According to HSE06 ΔSCF on r²SCAN geometries, a Ga atom (with a share of the trapped electrons; neighbours O at 1.90, 1.94 and 1.97 Å; nearest metal In at 2.71 Å; 1.58 Å from the defect) at an O vacancy holding one H (charge -1; as H on metal; the missing O was bonded to 1 In and 2 Ga; nearest metals Ga at 1.6 Å, In at 1.6 Å, Ga at 2.2 Å, In at 3.1 Å and Ga at 3.6 Å) in InGaZnO₄ quenched into the amorphous state at 3 K ps⁻¹ (remark: not checked against measurements; a learned potential made the glass; metals trap two of the electrons, and in HSE06 such forms are almost never as stable as charge +1; without the cell's charged background, about 0.2 eV higher per unit of positive charge) has a Ga 2p core-level binding energy shift relative to the Ga average in the defect-free film of -0.48 eV.